First-principles data

Within r2SCAN+rVV10, the etch step (*O)SiF3 + HCl(g) → *OH + SiClF3(g) (HCl breaking the last Si-O back bond; once the site has reacted with 2 HF) on amorphous SiO$_2$ (4.1 OH/nm²) (initial bond lengths at one Si site: Si–F 1.57, 1.57, 1.57 Å, Si–O 1.59 Å, cell area 1.45 nm²) (remark: this method missed its lab check on barriers; one patch of a glass that a learned potential made; one site of one small amorphous model; the surface is metastable, as it has a lower form) is found to have a reaction barrier with respect to the adsorbed reactant of 1.45 eV, an energy of the transition state relative to the isolated reactants of 0.84 eV and a reverse barrier from the adsorbed products of 0.54 eV.
Within RPBE//r2SCAN+rVV10, the etch step (*Si)SiI3 + I(g) → *Si• + SiI4(g) (I• breaking the last Si-Si back bond) on Si(111), with one H on each top Si atom (1.15 nm² cell) (remark: r2SCAN+rVV10 missed its lab check on barriers; a lower path may exist; its electronic state is in doubt; semilocal DFT tends to lower or remove radicals' barriers) is found to have a reaction barrier with respect to the adsorbed reactant of 1.11 eV and a reverse barrier from the adsorbed products of 1.59 eV.